According to PBEsol, Zr randomly substituted for Al in cubic nickel monoaluminide (space group #221) (Al-site fraction 12%, overall site fraction 6.1/100) has a closest Zr···Zr contact of 2.92 Å, a minimum Zr–Al nearest-neighbor distance of 2.85 Å, a minimum Zr–Ni nearest-neighbor distance of 2.52 Å, a closest Al···Al contact of 2.75 Å, a minimum Al–Ni nearest-neighbor distance of 2.32 Å and a closest Ni···Ni contact of 2.67 Å.